{"formula": "Ca₆CuPdGa₆Sn₄", "sg": "P-62m", "xc": "DFT (PBEsol)", "remark": "doubtful", "excess enthalpy over a mechanical mixture of P-62m Ca₃PdGa₃Sn₂ and P-62m Ca₃CuGa₃Sn₂ [meV/atom]": -2.911}